Calculated properties

According to r2SCAN, Si3N4 (space group P31c, No. 159) (α-Si3N4-type, uniaxial tension along [10-10], other stresses relaxed) has a volume change at 15% tensile strain of 9.0 %, a volume change at 17.5% tensile strain of 10.9 % and a volume change at 18.8% tensile strain of 11.9 %.

At the HSE06 level, substitutional Ge on the Cd site in cubic CdTe (charge-state-specific ground-state geometry) (remark: not checked against measurements) shows an elastic dipole P at charge +1, Fermi level at the valence band maximum, with P_ij = P δ_ij (positive for expansion of the host) of 0.8 eV.

According to r2SCAN, the C-P pair (interstitial C and P on Mo's site) in Mo (space group Im-3m) (108-site supercell, 1.76 Å apart, sharing no host neighbours, C beside 5 Mo) has an offset Δr(P) from the lattice site of 0.49 Å.

At the r2SCAN-D4/SMD//B3LYP-D4 level, Si–O bond cleavage in Si(OH)2F-OSi(OH)3 (a cluster model of SiO2) by HF in aqueous solution (no extra explicit H2O, [etchant] = 1 M, associative mechanism) (remark: this method missed its lab check) shows a free energy of activation ΔG_act (25 °C, max. rise from reactants or any prior minimum) of 87.2 kJ/mol and a log₁₀(k_TST/s⁻¹) per bond (25 °C, [etchant] = 1 M) of -2.5.

According to DD-r2SCAN, the Ni-Ga pair (Ni_{i}–Ga_{Si}) in c-Si (charge-state-specific ground-state geometry) has an Ω_rel for q = -1 with E_F at the valence-band maximum of 6.2 Å³, a relaxation volume for q = -1, E_F at the CBM of 9.0 Å³, a gradient of formation energy against tensile biaxial strain, (001) plane, charge -1, p-type limit (E_F at VBM) of -49 meV/%, a strain derivative of the defect formation energy for uniaxial stress along [110] (tensile strain positive), charge state -1, E_F at the VBM, minimum over defect orientations of -29 meV/% and a strain coefficient of the formation energy (tension positive) for uniaxial loading along [110] with free lateral relaxation, most positive over orientations, charge -1, Fermi level at E_V of -17 meV/%.

According to r2SCAN + T-matrix, substitutional Fe on the In site in cubic In2O3 (indium site with S6 site symmetry, charge +2, 3 unpaired electrons) (remark: not checked against measurements; the defect's scattering is probably a little low; a charged defect's resonance can depend on the cell's size; leaves out scattering by the defect's spin or reorientation; the change in the bonds probably reaches beyond the atoms calculated) has a f_res,min from the phonon scattering phase shifts, sharp or broad resonance of 3.2 THz.

According to r2SCAN, a freestanding 0.7-nm-thick (001)-oriented thin film of Pt2Si (space group I4/mmm, No. 139) (5 atomic planes thick, silicon outermost on each side) (remark: not checked against measurements) has an energy ΔE above the bulk crystal at T = 0 K with diamond-phase Si as the reservoir for atoms in excess of stoichiometry of 0.327 eV per atom and an excess energy per unit nominal surface area at 0 K with diamond-structure silicon as the reference for surplus atoms of 1.18 J m⁻².

According to transition-state theory on HSE06-D3(BJ)//r2SCAN+rVV10 with a ωB97M-V cluster correction, the etch step (*C)2(*CH)CH + HF(g) + HF(g) → (*C)2(*CH)CF + HF(g) + H2(g) (HF replacing H, with a second HF as the proton's relay) on diamond(100)(2×1) with a single H on every dimer atom (1.01 nm² surface cell) (remark: r2SCAN+rVV10 missed its lab check on barriers; the saddle may be that of another motion) has a log10(k/s⁻¹) for barrier crossing from the adsorbed state at 25 °C of -40.2, a log10(k/s⁻¹) for barrier crossing from the adsorbed state at 250 °C of -17.4 and a log10(k/s⁻¹) for barrier crossing from the adsorbed state at 600 °C of -5.1.

At the RPBE//rev-vdW-DF2 level, the Al(CH3)2BrCl* → Al(CH3)2Br* + Cl* step on Al-terminated D0₂₃-ZrAl3(110) shows an energy barrier for the surface reaction from the adsorbed initial state of 0.60 eV.

At the r2SCAN+rVV10 on rescaled r2SCAN geometries level, the V_Zr–B complex in ZrN (space group Fm-3m, No. 225) (remark: not checked against measurements) shows a common logarithm of the vacancy content per matrix atom that puts half of the B in B–vacancy complexes at 100 °C of -18.9, a common logarithm of the vacancy content per matrix atom that puts half of the B in B–vacancy complexes at 400 °C of -10.6 and a common logarithm of the vacancy content per matrix atom that puts half of the B in B–vacancy complexes at 800 °C of -6.7.

According to HSE06 (partly with r2SCAN force constants) + T-matrix and Boltzmann transport, substitutional Ce on the Ga site in β-Ga2O3 (1×10²⁰ defects per cm³ on octahedral gallium sites, each of charge +1, ignoring scattering by free electrons and holes, mean over crystal directions) (remark: the same calculation in r2SCAN missed its lab check on dopants that give free carriers; the defect's scattering is probably a little low) has a lattice thermal conductivity (LTC) at T = 200 K of 17.4 W/m·K, a lattice thermal conductivity (LTC) at T = 400 K of 9.17 W/m·K and a lattice thermal conductivity (LTC) at T = 600 K of 6.41 W/m·K.

At the HSE06 on r2SCAN+rVV10 geometries level, antipolar o-Hf0.5Zr0.5O2 (Pbca) with 3.12% Ba cation substitution compensated by 1.56% vacancies on the O sublattice (epitaxially strained to the (001) plane of the polar phase at 0% biaxial strain, in its own lowest-energy orientation, single Zr16Hf15BaO63 SQS) (remark: not checked against measurements) shows a calculated electronic band gap (counting any defect levels) of 5.52 eV.

According to r2SCAN+rVV10, the reaction N2H4 → NHNH2* + H* (dissociative adsorption) on rutile-TiO2(110), adsorbate-free (1.15 nm² surface cell) (remark: not checked against measurements; sensitive to the slab's thickness) has a ΔE_ads before reaction (negative if bound) of -1.98 eV and a reaction energy relative to the separated reactants of -1.49 eV.

According to HSE06, the vacancy-Ta pair (V_{O}–Ta_{Hf}) in HfZrO4 (space group Pc, No. 7) (polar orthorhombic phase, Hf and Zr in alternate (001) planes, charge 0, spin 1/2, on the O site with 2 Hf and 2 Zr at a mean 2.19 Å, about C1 symmetry, nucleus: O with 2 Hf at 2.03 to 2.13 Å and 1 Zr at 2.16 Å, 3.5 Å from the atom with the most spin) has an a_iso(¹⁷O) of -4.21 MHz, a uniaxial hyperfine constant b of the oxygen-17 nucleus (A∥ = a + 2b) of -1.53 MHz, a ¹⁷O C_Q of 1.40 MHz, an asymmetry parameter η of 0.54, a ∫(ρ↑ − ρ↓) dV over the atom's Voronoi cell of 0.016 electrons and a net s-electron spin within the atom's projector augmented-wave sphere of 0.001 electrons.

According to r2SCAN, an O atom (neighbours Ga at 1.84 Å (which has 4 O), Ga at 1.92 Å (5 O), In at 2.08 Å (6 O)) in amorphous In-Ga-Zn oxide (In:Ga:Zn = 3:2:1) (defect-free, quenched sample 3) (remark: not checked against measurements; a learned potential made the glass) has an initial-state O 1s core-level binding energy shift relative to the O average in the defect-free film of -0.41 eV.

At the transition-state theory on HSE06-D3(BJ)//r2SCAN+rVV10 with a ωB97M-V cluster correction level, the etch step (*NH)2(*O)SiF + HF(g) + H2O(g) → (*NH)2SiF2 + *OH + H2O(g) (HF breaking the Si-O back bond, with H2O as the proton's relay; NH in place of two of the site's O neighbours) on hydroxylated (101) face of α-cristobalite (SiO2) bearing 4.9 Q³ silanols per nm² (1.63 nm² surface cell) (remark: r2SCAN+rVV10 missed its lab check on barriers; a lower path may exist) shows a log10(k/s⁻¹) for barrier crossing from the adsorbed state at 25 °C of -21.3, a log10(k/s⁻¹) for barrier crossing from the adsorbed state at 250 °C of -7.5 and a log10(k/s⁻¹) for barrier crossing from the adsorbed state at 600 °C of -0.2.

According to r2SCAN ΔSCF on r2SCAN+rVV10 geometries, an O atom (bonded to C, and to 2 Hf of the surface; accepting an H bond from O) of intact adsorbed CO2 on hydroxylated (001) face of monoclinic-phase HfO2 bearing 7.6 bridging OH groups per square nanometer (coverage 0.95 × 10¹⁴ cm⁻²) (remark: its lab check passed, but had no case like this; a bond of the surface opens) has a binding energy E_b of the oxygen 1s level with respect to the vacuum level of the surface without adsorbates (calibrated to one measured line) of 536.80 eV, an O 1s relative binding energy (substrate line set to zero) of 1.50 eV, an initial-state contribution to the O 1s core-level shift relative to the substrate peak of 0.86 eV and a screening component of the substrate-referenced oxygen 1s binding-energy shift of 0.64 eV.

At the transition-state theory with Eckart tunneling on ωB97M-V//ωB97X-D3(BJ) level, the gas-phase reaction of Pt(CH3)2 with HF giving the oxidative-addition product PtH(CH3)2F (remark: this method missed its lab check on rates; may be far slower at low pressure) shows a log10 of the ratio of reaction rate to collision rate at 100 °C in the high-pressure limit of -11.0, a log10 of the ratio of reaction rate to collision rate at 200 °C in the high-pressure limit of -9.5, a log10 of the ratio of reaction rate to collision rate at 300 °C in the high-pressure limit of -8.4 and a log10 of the ratio of reaction rate to collision rate at 400 °C in the high-pressure limit of -7.6.

According to rev-vdW-DF2, splitting of chemisorbed SiCl2OH into adsorbed SiClOH and a chlorine adatom on Si-terminated Mo5Si3(110) has a r(Si···Cl) of the scissile bond in the transition structure of 2.34 Å, an imaginary frequency of the transition state (magnitude, rigid slab) of 38 cm^-1, a net Bader charge of the adsorbate at the transition state of -0.44 e and a ZPVE correction to the forward barrier height of -0.02 eV.

According to r2SCAN+rVV10, a surface Ga atom (bonded to 3 N, and to O of the adsorbate; level with the adsorbate-free surface's top heavy atom) beside intact adsorbed O2 on bare GaN(10-10) (coverage 1.01 per nm²) has a distance from Ga to its nearest bonded N neighbour of 1.91 Å, a longest Ga–N bond length of 1.97 Å and a distance from surface Ga to the bonded O atom of the adsorbate of 1.86 Å.

At the r2SCAN+rVV10 level, an O vacancy near the interface of amorphous Al2O3 on monolayer WSe2 (2.1 Å into the amorphous Al2O3 from interface 1, at a site bonded to 3 Al, Fermi level at the VBM of monolayer WSe2, against O2 molecules) (remark: one site in one model; not converged with the cell's size; a lower structure may be missing; not checked against measurements) shows a ΔE_f, charge state +2 of 3.35 eV.

At the RPBE//r2SCAN+rVV10 level, the reaction HCl(g) → HCl(surface, split or whole) on MgO(111) (hydroxylated, initial bridging OH: 13.1 nm⁻², HCl adsorbed: 8.7 nm⁻²) (0.92 nm² surface cell) (remark: not checked against measurements; a rebuilt layer, which a real surface needn't reach) shows an integral reaction energy at this coverage, averaged from zero coverage of -0.38 eV and an incremental reaction energy, averaged from 6.6 per nm² up to this coverage of -0.11 eV.

At the PBEsol ΔSCF on r2SCAN+rVV10 geometries level, a Cl atom (in Cl4Mo; bonded to Mo) of reacted MoCl5 (split into Cl4Mo (on Ir and O) and Cl (on Ir)) on Ir(111), with a quarter layer of O in fcc hollows (2×2) (coverage 0.98 per nm²) (remark: not checked against measurements; other products may be lower) shows a Cl 2p3/2 BE shift (after adding the work function of the surface without adsorbates, reference: Cl attached to H in HCl vapor) of -4.14 eV.

At the HSE06 ΔSCF on r2SCAN+rVV10 geometries level, a C atom (in a molecule with no bond to the surface; bonded to H, N and 2 C; one of 2 alike) of intact adsorbed SiH3(NiPr2) on non-crystalline InGaZnO4 carrying 6.9 OH per nm² of surface (coverage 0.86 × 10¹⁴ cm⁻²) (remark: its lab check passed, but had no case like this; one small patch, and a learned potential made the glass; the surface is metastable, as it has a lower form) shows a binding energy E_b of the carbon 1s level with respect to the vacuum level of the surface without adsorbates (calibrated to one measured line) of 290.73 eV.